crystal, space group, case, theory, remark, calculated HOMO-LUMO gap [eV]
HfTe5, "Cmcm, #63", -, HSE06, -, 0.087
Hg2Zn3S2Se3, "Cm, #8", "Ga replacing Hg (Ga_Hg) (next to 3 S and 1 Se), 1 in 6", WC, -, 0.000
In4Al2As3Sb3, P1, "neutral Al vacancy (next to 3 As and 1 Sb), 24-atom cell", PBEsol, -, 0.000
In5PAs3Sb, "Cm, #8", "neutral As monovacancy (V_As) (site 2 of 3), 30-atom cell", r2SCAN, -, 0.000
willemite-II Si3N4, "I-43d, #220", "C replacing N (C_N), 1 in 16", PBE, doubtful, 0.890
stannite Cu2HgSiTe4, "I-42m, #121", -, PBE, -, 0.000
CsTlSnF6, "P3m1, #156", "neutral O at an interstitial site (O_i), 27-atom cell", HSE06@PBE, -, 3.171
InGaAsSb, "P3m1, #156", "neutral Ga monovacancy (V_Ga) (next to 4 As), 32-atom cell", PBE, -, 0.000
WMoS4, "P-6m2, #187", "neutral Mo interstitial (Mo_i), 24-atom cell", r2SCAN, "doubtful: the moment doesn't fit the electron count, so bands are partly filled on this k-mesh", 0.000
SiGe, "I-4m2, #119", "neutral Si on the Ge site (Si_Ge) (next to 2 Ge and 2 Si), under -0.8% of biaxial strain in the (001) plane, 30-atom cell", GFN1-xTB (tight binding), "doubtful: the k-points may have missed a band edge, or a crossing of bands", 0.026
NiGa2S4, "C2/m, #12", -, rev-vdW-DF2, -, 0.000
SnSSe, "P3m1, #156", "In replacing Sn (In_Sn) (site 5 of 5), 20% In", LDA, -, 0.000